crystal; space group; system; method; computed band gap [eV]
Ta4VPd; Amm2; -; PBEsol; 0.00
W3TaSe8; P-6m2, No. 187; -; HSE06+D3(BJ); 0.00
Ti2SiPTe2; P-4m2, No. 115; -; HSE06; 0.00
SnGe4Si7; P3m1, No. 156; +3% isotropic strain within the (0001) plane; B1WC; 0.58
Ca2LuSbO6; C2/m, No. 12; -; PBE0; 6.20
Fe2Co4AlGa; P4/nmm, No. 129; -; MS-PBEl; 0.00
Ag2InSbSe4; Fmm2; -; PBEsol; 0.00
Sn5S6Te4; P3m1, No. 156; -; TASK; 0.00